Task: estimate the r2SCAN+rVV10 result for CsCeSiSe4 (P2_12_12_1, No. 19).
Answer: electron density of states mass 16 m_e, effective density of conduction states at 300 K 1.6e+21 per cm³, distance to the next conduction band of its spin 0.00 eV, distance to the conduction bottom of the other spin 0.69 eV, hole density of states mass 14 m_e and effective density of valence states at 300 K 1.3e+21 per cm³

Q: What does r²SCAN give for Ta5W4Mo (P4/mmm, No. 123)?
A: The plasma frequency is 7.34 eV, the rms Fermi velocity is 6.65 ×10⁵ m/s, the resistivity times mean free path is 7.02 ×10⁻¹⁶ Ω m², the lowest plasma frequency is 6.56 eV, the highest plasma frequency is 7.70 eV and the resistivity times mean free path along best axis is 6.36 ×10⁻¹⁶ Ω m².

Q: What does r2SCAN+U give for YBi3Cr4O12 (Pm, No. 6)?
A: The largest spin moment within a sphere is 2.40 μB, the mean spin splitting in the top 1 eV of filled states is 0.034 eV, the mean spin splitting in the bottom 1 eV of empty states is 0.019 eV and the best other order less best altermagnet is 2.4 meV per magnetic atom.

Task: estimate the r²SCAN result for La2AlGe2 (C2/m, No. 12).
Answer: bulk modulus 66 GPa

Task: estimate the HSE result for Li8Mn4O11 (P1).
Answer: sizes of the largest moments within atomic spheres (Mn) 3.16 μB

Task: estimate the r2SCAN shifted to the HSE06 gap result for Nd4O4Se3 (Amm2, No. 38).
Answer: refractive index at 589 nm (along a) 4.37, refractive index at 589 nm (along b) 2.41 and refractive index at 589 nm (along c) 2.29

Q: What does r²SCAN give for TiNiRhAu (Pmmm, No. 47)?
A: The nearest neighbours (Ni–Au) is 2.62 Å and the nearest neighbours (Ti–Rh) is 2.62 Å.

Q: What does r2SCAN+rVV10 give for C12H8O14Sr2 (P-1, No. 2)?
A: The distance to the next valence band is 0.14 eV.

Task: estimate the r²SCAN result for Ti4WIr (P-3m1, No. 164).
Answer: resistivity times mean free path along worst axis 12.0 ×10⁻¹⁶ Ω m²

Task: estimate the r²SCAN result for Cs2BaOs3O12 (R-3m, No. 166).
Answer: calculated band gap with spin-orbit coupling 0.00 eV

Task: estimate the r²SCAN result for YCu2Sn2 (P4/nmm, No. 129).
Answer: unscreened plasma energy of free electrons 4.81 eV, least unscreened plasma energy over polarisations 4.09 eV, lowest plasmon 13.50 eV, sunlight absorbed by an opaque piece 41 %, daylight through a 10 nm film 19 % and width of hyperbolic range 0.00 eV

Q: What does r²SCAN give for Mg8Au2Sn (Cm, No. 8)?
A: The states at Fermi level with spin-orbit coupling is 0.28 per eV per atom.

Q: What does r²SCAN give for SrRuRh2Ga4 (R-3m, No. 166)?
A: The quadrupole coupling size (Ru) is 32.5 MHz, the highest NQR line (Ru) is 9.75 MHz, the field gradient Vzz (Rh) is -1.55 ×10²¹ V/m² and the field gradient's asymmetry (Rh) is 0.00.

Q: What does r2SCAN+U give for TaVO4 (P21/c)?
A: The magnetic moment is 0.00 μB/atom.

Task: estimate the r²SCAN result for CaGa2Se2S2 (Cccm, No. 66).
Answer: band centre from the valence band top (filled shells, S 3p) -2.17 eV

Task: estimate the r2SCAN+rVV10 result for SrYSb (I4/mmm).
Answer: reflectance (450 nm) 39 %, reflectance (550 nm) 33 %, reflectance (633 nm) 25 % and reflectance (650 nm) 25 %

Task: estimate the r²SCAN result for CaYCuSi3 (Fmmm, No. 69).
Answer: mean interband ε2 from 800 to 2500 nm 15

Task: estimate the r²SCAN result for Ca3Pd6Al2 (Im-3m, No. 229).
Answer: shear modulus 40.3 GPa, Young's modulus 105 GPa, Poisson ratio 0.30, density 6.28 g/cm³, hydrostatic bulk modulus 86.6 GPa and universal anisotropy index 0.38

Task: estimate the r²SCAN result for LaMg2Ga6 (Immm).
Answer: mean Bader charge (La) 1.47 e, mean Bader charge (Mg) 1.57 e and mean Bader charge (Ga) -0.77 e

Task: estimate the r²SCAN result for the 119Sn Mössbauer spectrum of Ti5Sn3P (P63/mcm).
Answer: isomer shift against CaSnO3 or SnO2 (Sn) 1.72 mm/s, quadrupole splitting (Sn) 1.28 mm/s, field gradient Vzz (Sn) -14.2 ×10²¹ V/m² and field gradient's asymmetry (Sn) 0.75

Q: What does r2SCAN+rVV10 give for Y4GaPTe2 (P2/m, No. 10)?
A: The formation energy is -1.48 eV/atom.

Task: estimate the r²SCAN result for Zr2CoGa3 (P6_3/mmc, No. 194).
Answer: quadrupole coupling size (Co) 38.8 MHz, highest NQR line (Co) 8.31 MHz, field gradient Vzz (Ga) -7.11 ×10²¹ V/m², field gradient's asymmetry (Ga) 0.58, quadrupole coupling size (Ga) 29.4 MHz and highest NQR line (Ga) 15.5 MHz

Task: estimate the r²SCAN result for CaNpO2(SeO3)2 (P-1).
Answer: volume 15.3 Å³/atom

Task: estimate the r2SCAN+rVV10 shifted to the HSE06 gap result for SrTeSe3 (Pnma, No. 62).
Answer: refractive index at long wavelengths 4.59, electronic permittivity 21.1, refractive index at 589 nm 4.37, birefringence at long wavelengths 1.278, birefringence at 589 nm 0.725 and onset of direct absorption at 1 per μm 0.62 eV

Q: What does r²SCAN give for Ag2MnTi2S6 (P-31m, No. 162)?
A: The Curie Weiss temperature is -4.9 K.

Q: What does r²SCAN give for Sr2CeSnO6 (P2_1/c, No. 14)?
A: The mean Bader basin volume (Sr) is 16.8 Å³, the mean Bader basin volume (Ce) is 15.2 Å³, the mean Bader basin volume (Sn) is 10.0 Å³ and the mean Bader basin volume (O) is 14.6 Å³.

Q: What does r²SCAN give for Ag2Au7Ga2 (Immm, No. 71)?
A: The shear modulus is 24.4 GPa, the Young's modulus is 68.6 GPa, the Poisson ratio is 0.41, the density is 14.8 g/cm³, the hydrostatic bulk modulus is 121 GPa and the universal anisotropy index is 1.6.

Q: What does r2SCAN+U+rVV10 give for Co3TeI7 (P1, No. 1)?
A: The sizes of spin moments (with spin-orbit coupling, Co) is 2.51 μB.

Task: estimate the r²SCAN result for KGa (Pnma, No. 62).
Answer: interband ε2 (3 eV) 6.7 and interband ε2 (5 eV) 2.4

Task: estimate the r²SCAN result for BaZn3 (P6_3/mmc, No. 194).
Answer: electrons per atom (filled shells, Ba 5p) 6.0, band centre from the Fermi level (filled shells, Ba 5p) -13.88 eV, electrons per atom (filled shells, Zn 3d) 10 and band centre from the Fermi level (filled shells, Zn 3d) -7.33 eV

Task: estimate the r2SCAN+rVV10 result for Y3Au3Bi4 (I-43d, No. 220).
Answer: field gradient Vzz (Y) 2.28 ×10²¹ V/m², field gradient's asymmetry (Y) 0.00, field gradient Vzz (Bi) -42.7 ×10²¹ V/m², field gradient's asymmetry (Bi) 0.00, quadrupole coupling size (Bi) 436 MHz and highest NQR line (Bi) 72.7 MHz

Task: estimate the r²SCAN result for Ba2CoPtN (P4/mmm, No. 123).
Answer: interband ε2 (3 eV) 11 and interband ε2 (5 eV) 4.5